Computed values

## Li₂MgIn [#225], (110) slab, 7.0 Å slab
r2SCAN+SOC results
E_vac − EF: 3.73 eV

## MgHg₂Se₂S [#1]
r²SCAN results
formation enthalpy: -0.66 eV/atom

## Na4Zn2FeCuF12 [Cm]
SevenNet-0 (machine-learned potential) results
V/N: 12.1 Å³/atom

## VHf₄TaC₆ [#1]
r²SCAN results
a: 3.207 Å
b-axis lattice constant: 6.418 Å
c: 7.167 Å

## SiC₂N₄ [#224], Be replacing Si, 1/8 substitution
PBEsol results
total spin magnetic moment of the cell: 2 μ_B
max. atomic spin moment ms: 0.103 μ_B

## MoSi2-type Ti₂Pd, Pt replacing Pd, 5.56% Pt-doped
PBEsol results
DOS near EF (about ±0.4 eV): 0.761 states/eV per atom

## Hf₂SnSb₃ [#115], neutral Sb-site vacancy (8-fold site), supercell size: 24 atoms
r²SCAN results
average outward relaxation of the first-neighbor shell around the defect: -0.131 Å
maximum change in position of a host atom: 0.347 Å

## CsCuZnSe₂ [#67], S replacing Se, 6.25% S-doped
GW (G₀W₀@PBEsol) results
remark: doubtful: differences from other cells or methods may come from unequal k-meshes, smearings or other settings
theoretical max. energy gap near EF: 2.952 eV
theoretical gap between the highest occupied and lowest unoccupied levels: 2.952 eV